First-principles data

formula  space group  system  method  remark  result
amorphous InGaZnO4 (cooled at 3 K/ps)  -  random atom, defect-free  HSE06 ΔSCF on r²SCAN geometries  not checked against measurements; a learned potential made the glass  O 1s BE shift vs. the defect-free film's O mean (average of 56 sites) 0.04 eV; O 1s chemical shift with respect to the average O 1s binding energy in the defect-free film, lowest of 56 sites -0.84 eV; O 1s BE shift vs. the defect-free film's O mean (highest of 56 sites) 0.99 eV; 1-sigma scatter of the oxygen 1s core-electron binding energy shift (ΔCEBE) across 56 sites 0.44 eV; average O 1s BE shift for the 7 sites with 2 Ga and 1 Zn nearest neighbors (vs. the O mean in the defect-free film) 0.29 eV; average O 1s BE shift for the 3 sites with 1 Ga and 2 Zn nearest neighbors (vs. the O mean in the defect-free film) -0.33 eV
amorphous In-Ga-Zn-O (In:Ga:Zn = 2:2:1)  -  O atom (neighbours Ga at 1.82 Å (which has 4 O), Ga at 1.86 Å (4 O), In at 2.16 Å (4 O); 2.82 Å from the defect) at interstitial H (charge -1; as H on metal; nearest metals In at 1.7 Å, Ga at 2.5 Å, Ga at 2.6 Å, Zn at 3.2 Å and Ga at 3.3 Å)  LAK ΔSCF on r²SCAN geometries  not checked against measurements; a learned potential made the glass; usually not the lowest form at this charge; includes a lasting rearrangement of the glass; without the cell's charged background, about 0.2 eV higher per unit of positive charge  O 1s core-level binding energy shift relative to the O average in the defect-free film 0.01 eV
HfO2/SiO2 on Si(001)  -  O atom (bonded to 2 Si at 1.62 to 1.69 Å with an angle of 140°; 3.4 Å from the defect's centre; 1.0 Å into the amorphous SiO2 from the Si/SiO2 interface at the channel's upper face) at a Si dangling bond (backed by three Si) (charge -1; 0.2 Å into the Si from the Si/SiO2 interface at the channel's upper face) in a stack  r²SCAN ΔSCF on HSE06 geometries  atoms' shifts narrowly missed their lab check; one small model of the interface  O 1s BE shift vs. the mean BE inside defect-free a-SiO$_{2}$ on the channel's top surface -1.19 eV
amorphous HfO2 on amorphous SiO2  -  O atom (bonded to 4 Hf at 2.15 to 2.33 Å; 2.2 Å into the amorphous HfO2 from the interface) in a stack  PBEsol ΔSCF on HSE06 geometries  atoms' shifts narrowly missed their lab check; one small model of the interface  oxygen 1s binding energy minus its average over the interior of the amorphous HfO$_{2}$ layer 0.00 eV; O 1s binding-energy shift in the initial-state approximation, referenced to the mean line inside the amorphous HfO$_{2}$ layer 0.06 eV; O 1s binding-energy shift due to final-state effects (reference: average line inside the amorphous HfO$_{2}$ film) -0.06 eV
amorphous In-Ga-Zn oxide (In:Ga:Zn = 1:1:4)  -  O atom (neighbours Ga at 1.83 Å (which has 3 O), Zn at 1.90 Å (4 O), Zn at 2.02 Å (5 O); 2.44 Å from the defect) at an O vacancy holding one H (charge -1; as H on metal; the missing O was bonded to 2 Ga and 1 Zn; nearest metals Ga at 1.8 Å, Zn at 1.9 Å, Ga at 2.7 Å, Ga at 3.1 Å and Ga at 3.4 Å)  HSE06 ΔSCF on r²SCAN geometries  not checked against measurements; a learned potential made the glass; it may ionize in a larger cell; metals trap two of the electrons, and in HSE06 such forms are almost never as stable as charge +1; without the cell's charged background, about 0.2 eV higher per unit of positive charge  O 1s core-level binding energy shift relative to the O average in the defect-free film -1.07 eV
amorphous Ga-Zn oxide (Ga:Zn = 1:1)  -  O atom (neighbours Zn at 1.82 Å (which has 3 O), Zn at 1.86 Å (4 O), Zn at 1.97 Å (4 O); 3.28 Å from the defect) at an O vacancy (charge 0; the missing O was bonded to 2 Ga and 2 Zn; nearest metals Ga at 1.4 Å, Ga at 1.6 Å, Zn at 2.3 Å, Zn at 2.8 Å and Zn at 2.9 Å)  HSE06 ΔSCF on r²SCAN geometries  not checked against measurements; a learned potential made the glass  O 1s core-level binding energy shift relative to the O average in the defect-free film -1.04 eV
amorphous Al$_{2}$O$_{3}$ film with TaN(001) top and bottom electrodes and 4.8 × 10¹⁴ cm⁻² of extra oxygen  -  O atom (bonded to 3 Al at 1.81 to 1.82 Å; 3.7 Å into the amorphous Al2O3 from the electrode's outer plane) in a stack  r²SCAN ΔSCF  atoms' shifts narrowly missed their lab check; one small model of the interface; the stack has a lower, rebuilt form; the shift's zero is unsure by a few tenths of an eV  O 1s core-electron binding energy shift (ΔCEBE), zeroed at the mean for amorphous Al$_{2}$O$_{3}$ lying 3 to 5.5 Å from the metal 0.43 eV
amorphous In-Ga-O with In:Ga = 1:5  -  O atom (neighbours Ga at 1.87 Å (which has 4 O), Ga at 1.90 Å (5 O), Ga at 1.93 Å (4 O); 2.35 Å from the defect) at interstitial H (charge -1; as H on metal; nearest metals Ga at 1.7 Å, Ga at 1.8 Å, Ga at 2.3 Å, Ga at 2.8 Å and In at 3.3 Å)  LAK ΔSCF on r²SCAN geometries  not checked against measurements; a learned potential made the glass; usually not the lowest form at this charge; without the cell's charged background, about 0.2 eV higher per unit of positive charge  O 1s core-level binding energy shift relative to the O average in the defect-free film -0.13 eV
clean monoclinic HfO$_{2}$($\bar{1}$11) surface  -  O atom (in ClMoO2; bonded to Mo, and to Hf of the surface; O-Mo 1.76 Å, O-surface Hf 2.29 Å) of the adsorbed product of the step MoO2Cl2 → MoO2Cl* + Cl*, coverage 0.76 per nm²  PBEsol ΔSCF on r²SCAN+rVV10 geometries  not checked against measurements; the product may have lower forms  ΔE$_{B}$(O 1s) relative to Mo-bonded O in MoO$_{2}$Cl$_{2}$ gas -1.87 eV
Ru(0001)/a-SiO$_{2}$/Ru(0001) MIM structure with 1.1 added oxygen atoms per nm²  -  O atom (bonded to 2 Si at 1.59 to 1.62 Å with an angle of 161°; 5.0 Å into the amorphous SiO2 from the electrode's outer plane) in a stack  LAK ΔSCF on r²SCAN geometries  atoms' shifts narrowly missed their lab check; one small model of the interface; the shift's zero is unsure by a few tenths of an eV  O 1s core-electron binding energy shift (ΔCEBE), zeroed at the mean for amorphous SiO$_{2}$ lying 3 to 5.5 Å from the metal 0.66 eV
beta-Ga2O3  C2/m  Rh on Ga's site, charge 0, on the Ga site with 6 O at 1.94 to 2.07 Å, atom: O with 3 Ga at 1.87 to 2.08 Å and 1 Rh at 2.02 Å, 2.0 Å from the defect  r²SCAN ΔSCF  such values missed their lab check  ΔE$_{B}$(O 1s) relative to the same site in the perfect lattice 0.13 eV; O 1s XPS chemical shift vs. the mean of all oxygen sites in the defect-free crystal 0.23 eV; initial-state O 1s binding-energy shift with respect to the corresponding site in the pristine crystal 0.33 eV; core-hole screening component of the oxygen 1s XPS chemical shift vs. the same crystallographic site in the defect-free crystal -0.20 eV
amorphous In-Ga-Zn-O (In:Ga:Zn = 2:1:1)  -  random atom, defect-free  LAK ΔSCF on r²SCAN geometries  not checked against measurements; a learned potential made the glass  average O 1s binding energy shift of the 6 O atoms coordinated by 3 In, with respect to the O average in the defect-free film -0.40 eV; average O 1s BE shift for the 5 sites with 3 In and 1 Ga nearest neighbors (vs. the O mean in the defect-free film) 0.24 eV; average O 1s BE shift for the 7 sites with 3 In and 1 Zn nearest neighbors (vs. the O mean in the defect-free film) 0.01 eV; average O 1s binding energy shift of the 6 O atoms coordinated by 4 In, with respect to the O average in the defect-free film -0.20 eV; average O 1s BE shift for the 6 sites with 1 In and 2 Ga nearest neighbors (vs. the O mean in the defect-free film) 0.30 eV; avg. ΔBE(O 1s) (4 sites bonded to 1 In + 1 Ga + 1 Zn, vs. mean O BE of the defect-free film) -0.02 eV
amorphous In-Ga-O with In:Ga = 3:1  -  O atom (neighbours In at 2.12 Å (which has 5 O), In at 2.14 Å (5 O), In at 2.16 Å (6 O), In at 2.34 Å (7 O)), defect-free, quenched sample 1  LAK ΔSCF on r²SCAN geometries  not checked against measurements; a learned potential made the glass  O 1s core-level binding energy shift relative to the O average in the defect-free film -0.20 eV
alpha-quartz silica  -  Ir$_{\mathrm{Si}}$, charge +1, atom: O with 1 Si at 1.69 Å and 1 Ir at 1.81 Å, 1.8 Å from the defect  HSE06 ΔSCF on r²SCAN geometries  such values missed their lab check  ΔE$_{B}$(O 1s) relative to the perfect crystal 1.60 eV
amorphous In-Ga-Zn-O (In:Ga:Zn = 3:1:2)  -  O atom (neighbours Zn at 1.84 Å (which has 4 O), In at 2.10 Å (5 O), In at 2.13 Å (5 O); 3.04 Å from the defect) at an O vacancy holding one H (charge +1; as H on metal; the missing O was bonded to 2 In and 2 Zn; nearest metals Zn at 1.9 Å, In at 2.1 Å, In at 2.9 Å, Zn at 3.1 Å and Ga at 3.1 Å)  LAK ΔSCF on r²SCAN geometries  not checked against measurements; a learned potential made the glass; without the cell's charged background, about 0.2 eV higher per unit of positive charge  O 1s core-level binding energy shift relative to the O average in the defect-free film -0.60 eV
orthorhombic HfO2(100) on amorphous Al2O3  -  mean line of the regular O atoms inside the amorphous Al2O3 in a stack  PBEsol ΔSCF on HSE06 geometries  one small model of the interface; the band offset between the layers probably has the wrong sign  O 1s photoelectron peak shift in binding energy, zeroed at the mean line within the orthorhombic HfO$_{2}$ film 0.74 eV